Compound & Case & Functional & Remark & Result \\
\hline
wz-Al₀.₇₅Sc₀.₂₅N with a cation-site La concentration of 16.7% & (0001) thin film, +1% epitaxial strain, one Al₂₈Sc₁₂La₈N₄₈ SQS supercell, lowest unconstrained path found for ferroelectric switching of 48 f.u. & LDA & not checked against measurements & switching barrier 31.0 meV per formula unit \\
an adlayer of Al(CH3) on Al/Ir-terminated IrAl(110) & 1.02 nm² cell & rev-vdW-DF2 & not checked against measurements & mean formation energy per adsorbate (8.8 per nm², against Al(s), CH4(g) and H2(g)) -0.63 eV; mean formation energy per adsorbate (9.8 per nm², against Al(s), CH4(g) and H2(g)) -0.38 eV \\
amorphous InGaZnO4 & Ga atom (bonded to 4 O; 3.97 Å from the defect) at interstitial H (charge -1; as H on metal; nearest metals Zn at 1.6 Å, Zn at 1.7 Å, Ga at 2.5 Å, Ga at 2.8 Å and In at 3.5 Å) & HSE06 on r²SCAN geometries & such values missed their lab check; a learned potential made the glass; usually not the lowest form at this charge; includes a lasting rearrangement of the glass & quadrupole coupling C_Q of ⁷¹Ga 14.8 MHz \\
hydroxylated α-cristobalite SiO₂(101) (single silanols, 4.9 OH/nm²) & Zr atom (in Cl3H2HfO3Zr; bonded to 3 O, and to 2 O of the surface) of the adsorbed product of the step Zr-O-H* + HfCl4 → Zr-O-HfCl3* + HCl (earlier: ZrCl4 binds at O-H and loses Cl as HCl, then H2O replaces the grafted group's Cl with OH, releasing HCl (three times)), at a coverage of 0.61/nm² & PBEsol ΔSCF on r²SCAN+rVV10 geometries & not checked against measurements; the product may have lower forms; less sure for a transition metal in a compound & core-level Zr 3d5/2 binding-energy shift (relative to Zr bonded to 4 Cl in gaseous ZrCl4) -0.85 eV \\